Calculated properties

crystal & system & functional & remark & outward E$_{kin}$ of SiH$_{3}$ after escape (estimate for 4.104 eV recoil) [eV] & outward E$_{kin}$ of SiH$_{3}$ after escape (estimate for 4.342 eV recoil) [eV] \\
\hline
Si(110), with one H on each top Si atom, then modified (added H: 4.8 per nm²) & recoil ejection of SiH3 from the surface, whole SiH$_{3}$ group kicked along the outward surface normal, 1 Si–Si bond to the surface, group's Si atom 0.97 Å below the topmost atom, 1.25 nm² cell, 0 K & r²SCAN molecular dynamics & not checked against measurements & 0.15 & 0.47 \\